ReRh2Pt2 (space group #139); r2SCAN meta-GGA; nearest neighbours (Re–Rh) 2.66 Å; nearest neighbours (Pt–Pt) 2.72 Å
Ba2AgZn3 (space group Cm); r2SCAN meta-GGA (remark: metallic, and in good metals electrons carry most of the heat); bulk over shear modulus 3.36; longitudinal sound speed 2.73 km/s; transverse sound speed 1.26 km/s; mean sound speed 1.42 km/s; Debye temperature 142 K; minimum lattice thermal conductivity 0.33 W/(m K)